* GaAs(110) slab, initially bare, with O surface coverage of 13.3 atoms per square nanometre, reaction H2O(g) → O(surface) + H2(g), 1.35 nm² supercell: (RPA+rSE)@PBEsol//r2SCAN+rVV10 (remark: r2SCAN+rVV10 missed its lab check on metals; a rebuilt layer, which a real surface needn't reach) mean differential reaction energy over the range from zero to this coverage -0.39 eV
* rearranged fluorinated (0001) surface of hexagonal La2O3, with F, after O → 2 F exchange at 5.0 O per nm², reaction O(surface) + F2(g) → 2 F(surface) + 1/2 O2(g), 1.20 nm² supercell: rev-vdW-DF2//r2SCAN+rVV10 (remark: not checked against measurements) mean differential reaction energy over the range from zero to this coverage -5.19 eV
* Ge(111) with top-site H termination (one H per top Ge atom) and 7.2 Br per nm² substituted for H, reaction H(surface) + 1/2 Br2(g) → Br(surface) + 1/2 H2(g), 1.25 nm² supercell: HSE06//r2SCAN+rVV10 (remark: r2SCAN+rVV10 missed its lab check on metals) mean differential reaction energy over the range from zero to this coverage -1.08 eV
* pristine rutile GeO2(110) after substitution of 2 Br for each of 3.7 O/nm², reaction O(surface) + Br2(g) → 2 Br(surface) + 1/2 O2(g), 1.07 nm² supercell: HSE06//r2SCAN+rVV10 (remark: not checked against measurements; a rebuilt layer, which a real surface needn't reach; sensitive to the slab's thickness; this coverage is unstable against its neighbours, or a lower structure was missed) mean differential reaction energy over the range from zero to this coverage 1.13 eV
* GaN(10-10) with one NH2 on each top Ga and one H on each top N, after 1.0 NH2 per nm² are replaced by Br, reaction NH2(surface) + 1/2 Br2(g) → Br(surface) + 1/2 N2(g) + H2(g), 0.99 nm² supercell: RPBE//r2SCAN+rVV10 (remark: not checked against measurements) mean differential reaction energy over the range from zero to this coverage -0.75 eV
* initially bare Si0.5Ge0.5(100), with buckled dimers (p(2×2)), after adsorbing 13.1 O per nm², reaction O(g) → O(surface), 1.23 nm² cell: HSE06//r2SCAN+rVV10 (remark: r2SCAN+rVV10 missed its lab check on metals; a rebuilt layer, which a real surface needn't reach; one random arrangement of the alloy) mean differential reaction energy over the range from zero to this coverage -6.73 eV
* initially bare Si(100), with buckled dimers (p(2×2)), after adsorbing 13.5 I per nm², reaction 1/2 I2(g) → I(surface), 1.18 nm² cell: HSE06//r2SCAN+rVV10 (remark: r2SCAN+rVV10 missed its lab check on metals; a rebuilt layer, which a real surface needn't reach) mean differential reaction energy over the range from zero to this coverage -0.78 eV, interval-averaged reaction energy (coverage from 10.2/nm² to the current coverage) 0.00 eV
* I-adsorbed Rh(111) (θ = 12.1 I/nm², initially adsorbate-free surface), reaction I(g) → I(surface), 0.75 nm² supercell: r2SCAN+rVV10 (remark: this method missed its lab check; a rebuilt layer, which a real surface needn't reach; r2SCAN+rVV10's magnetism here may be an artefact) mean differential reaction energy over the range from zero to this coverage -2.29 eV
* (11-20) face of 4H-SiC, initially bare, after uptake of 3.7 I per square nanometre, reaction 1/2 I2(g) → I(surface), 1.07 nm² supercell: HSE06//r2SCAN+rVV10 (remark: r2SCAN+rVV10 missed its lab check on metals) mean differential reaction energy over the range from zero to this coverage -1.27 eV, interval-averaged reaction energy (coverage from 1.9/nm² to the current coverage) -1.24 eV
* ZrN(100) slab, initially bare, with S surface coverage of 14.3 atoms per square nanometre, reaction 1/2 S2(g) → S(surface), 0.84 nm² supercell: RPBE//r2SCAN+rVV10 (remark: not checked against measurements; a rebuilt layer, which a real surface needn't reach; its electronic state is in doubt; the slab may be too thin) mean differential reaction energy over the range from zero to this coverage -1.22 eV, interval-averaged reaction energy (coverage from 9.5/nm² to the current coverage) -0.22 eV
* S-adsorbed Ru(10-10) (θ = 8.7 S/nm², initially adsorbate-free surface), reaction H2S(g) → S(surface) + H2(g), 0.92 nm² supercell: RPBE//r2SCAN+rVV10 (remark: r2SCAN+rVV10 missed its lab check; r2SCAN+rVV10's magnetism here may be an artefact) mean differential reaction energy over the range from zero to this coverage -1.92 eV
* clean (001) surface of anatase TiO2 with 3.1 O nm⁻² exchanged for F at a ratio of 2 F per O, reaction O(surface) + F2(g) → 2 F(surface) + 1/2 O2(g), 1.28 nm² supercell: RPBE//r2SCAN+rVV10 (remark: not checked against measurements; the starting surface has a lower form) mean differential reaction energy over the range from zero to this coverage -5.06 eV
* fluorinated ZrO2(-111) (monoclinic, rearranged, with F) + 6.0 adsorbed HF per nm², reaction HF(g) → HF(surface, split or whole), 1.33 nm² supercell: rev-vdW-DF2//r2SCAN+rVV10 (remark: not checked against measurements; a rebuilt layer, which a real surface needn't reach) interval-averaged reaction energy (coverage from 4.5/nm² to the current coverage) -0.99 eV
* tetragonal SrTiO3(001) with SrO termination, initially bare, after uptake of 9.9 HF/nm², reaction HF(g) → HF(surface, split or whole), 1.21 nm² supercell: RPBE//r2SCAN+rVV10 (remark: not checked against measurements; a rebuilt layer, which a real surface needn't reach) mean differential reaction energy over the range from zero to this coverage -1.39 eV, interval-averaged reaction energy (coverage from 7.4/nm² to the current coverage) -1.03 eV
* N-adsorbed W(110) (θ = 10.6 N/nm², initially adsorbate-free surface), reaction NH3(g) → N(surface) + 3/2 H2(g), 0.85 nm² supercell: RPBE//r2SCAN+rVV10 (remark: r2SCAN+rVV10 missed its lab check; a rebuilt layer, which a real surface needn't reach) mean differential reaction energy over the range from zero to this coverage -0.38 eV
* α-quartz SiO2(10-10) with 7.6 vicinal silanols per nm², after adsorbing 3.1 HCl per nm², reaction HCl(g) → HCl(surface, split or whole), 1.31 nm² supercell: RPBE//r2SCAN+rVV10 (remark: not checked against measurements) mean differential reaction energy over the range from zero to this coverage 0.00 eV, interval-averaged reaction energy (coverage from 1.5/nm² to the current coverage) 0.02 eV